Calculated properties

Crystal; Symmetry; Case; Theory; Density of states within about 0.2 eV of the Fermi level [states/eV per atom]; Spin polarisation near the Fermi level [%]; Largest spin moment on one atom [μB]
Ni₇Pt; P6̄m2; -2.4% biaxial strain in the (0001) plane; r2SCAN+rVV10; 1.307; -77.27; 0.796